DFT results

According to HSE06 on r²SCAN geometries, a Zn atom (bonded to 4 O; 3.96 Å from the defect) at an O vacancy (charge +2; the missing O was bonded to 1 In and 3 Zn; nearest metals Zn at 2.0 Å, Zn at 2.2 Å, Zn at 2.5 Å, In at 2.6 Å and In at 3.3 Å) in amorphous indium-zinc oxide (1:5 In:Zn) (remark: such values missed their lab check; a learned potential made the glass) has a quadrupole coupling C_Q of ⁶⁷Zn of -24.1 MHz.
At the HSE06 on r²SCAN geometries level, a Zn atom (bonded to 4 O; 2.91 Å from the defect) at an O vacancy holding two H (charge +2; as one H on metal and a hydroxyl; the missing O was bonded to 3 In and 1 Zn; nearest metals Zn at 1.7 Å, In at 2.0 Å, In at 2.6 Å, In at 3.0 Å and In at 3.6 Å) in amorphous indium-zinc oxide (1:3 In:Zn) (remark: such values missed their lab check; a learned potential made the glass) shows a quadrupole coupling C_Q of ⁶⁷Zn of -13.0 MHz.
According to HSE06 on r²SCAN geometries, a Zn atom (bonded to 4 O at 1.92 to 2.05 Å) in amorphous indium-zinc oxide (2:1 In:Zn) (defect-free quenched configuration #8) (remark: such values missed their lab check; a learned potential made the glass) has a quadrupole coupling C_Q of ⁶⁷Zn of 25.0 MHz.
According to r2SCAN, a Zn atom (bonded to 5 O; 3.20 Å from the defect) at interstitial H (charge -1; as H on metal; nearest metals Zn at 1.7 Å, Ga at 1.9 Å, Ga at 2.8 Å, In at 2.8 Å and Zn at 2.9 Å) in amorphous oxide with a metal composition of In:Ga:Zn = 1:3:6 (remark: such values missed their lab check; a learned potential made the glass; usually not the lowest form at this charge) has a quadrupole coupling C_Q of ⁶⁷Zn of -11.7 MHz and a field-gradient asymmetry η of 0.27.
At the HSE06 on r²SCAN geometries level, a Zn atom (bonded to 5 O; 3.46 Å from the defect) at an O vacancy with one H 4.1 Å away (charge -1; as H on metal; the missing O was bonded to 2 In and 2 Zn; the metals nearest to the vacant site are Zn at 1.6 Å, In at 1.8 Å, In at 2.5 Å, In at 3.1 Å and Zn at 3.3 Å) in amorphous In-Zn oxide (In:Zn = 1:1) (remark: such values missed their lab check; a learned potential made the glass; metals trap two of the electrons, and in HSE06 such forms are almost never as stable as charge +1) shows a quadrupole coupling C_Q of ⁶⁷Zn of -16.0 MHz.
At the r2SCAN level, a Zn atom (bonded to 4 O; 3.05 Å from the defect) at interstitial H (charge -1; as a hydroxyl; nearest metals Zn at 2.3 Å, Zn at 2.6 Å, In at 2.7 Å, In at 2.9 Å and In at 2.9 Å) in amorphous oxide with a metal composition of In:Ga:Zn = 5:1:6 (remark: such values missed their lab check; a learned potential made the glass; it may ionize in a larger cell; metals trap two of the electrons, and in HSE06 such forms are almost never as stable as charge +1; includes a lasting rearrangement of the glass) shows a quadrupole coupling C_Q of ⁶⁷Zn of 19.8 MHz and a field-gradient asymmetry η of 0.49.
At the LAK on r²SCAN geometries level, a Zn atom (bonded to 4 O; 3.13 Å from the defect) at an O vacancy holding two H (charge +2; as one H on metal and a hydroxyl; the missing O was bonded to 1 Ga and 3 Zn; nearest metals Zn at 1.9 Å, Zn at 2.0 Å, Zn at 2.3 Å, Ga at 3.1 Å and Zn at 3.4 Å) in amorphous In-Ga-Zn oxide (In:Ga:Zn = 2:1:3) (remark: such values missed their lab check; a learned potential made the glass) shows a quadrupole coupling C_Q of ⁶⁷Zn of 15.5 MHz.
At the HSE06 on r²SCAN geometries level, a Zn atom (bonded to 4 O; 3.92 Å from the defect) at an O vacancy with one H 4.0 Å away (charge -1; as H on metal; the missing O was bonded to 1 Ga and 2 Zn; the metals nearest to the vacant site are Zn at 1.4 Å, Zn at 1.7 Å, Ga at 2.1 Å, Ga at 3.1 Å and Zn at 3.2 Å) in amorphous Ga-Zn oxide (Ga:Zn = 1:2) (remark: such values missed their lab check; a learned potential made the glass; metals trap two of the electrons, and in HSE06 such forms are almost never as stable as charge +1; the sign means little, as η is near 1) shows a quadrupole coupling C_Q of ⁶⁷Zn of -20.1 MHz.
According to r2SCAN, a Zn atom (bonded to 5 O at 1.89 to 2.25 Å) in amorphous indium-zinc oxide (1:2 In:Zn) (defect-free quenched configuration #4) (remark: such values missed their lab check; a learned potential made the glass) has a quadrupole coupling C_Q of ⁶⁷Zn of -31.8 MHz and a field-gradient asymmetry η of 0.62.
At the HSE06 on r²SCAN geometries level, a Zn atom (bonded to 4 O at 1.95 to 2.09 Å) (the lower in coupling of 2 such) in amorphous gallium-zinc oxide (1:5 Ga:Zn) (defect-free quenched configuration #6) (remark: such values missed their lab check; a learned potential made the glass) shows a quadrupole coupling C_Q of ⁶⁷Zn of 35.0 MHz.
According to LAK on r²SCAN geometries, a Zn atom (bonded to 4 O; 3.00 Å from the defect) at interstitial H (charge -1; as H on metal; nearest metals Ga at 1.6 Å, Ga at 2.7 Å, Zn at 3.0 Å, Zn at 3.0 Å and Ga at 3.1 Å) in amorphous gallium-zinc oxide (2:1 Ga:Zn) (remark: such values missed their lab check; a learned potential made the glass; usually not the lowest form at this charge) has a quadrupole coupling C_Q of ⁶⁷Zn of 13.5 MHz.
According to r2SCAN, a Zn atom (bonded to 4 O; 3.61 Å from the defect) at interstitial H (charge -1; as H on metal; nearest metals Zn at 1.7 Å, Zn at 1.8 Å, Zn at 2.3 Å, Zn at 2.4 Å and Zn at 2.7 Å) in amorphous gallium-zinc oxide (1:1 Ga:Zn) (remark: such values missed their lab check; a learned potential made the glass; usually not the lowest form at this charge; includes a lasting rearrangement of the glass) has a quadrupole coupling C_Q of ⁶⁷Zn of -18.7 MHz and a field-gradient asymmetry η of 0.71.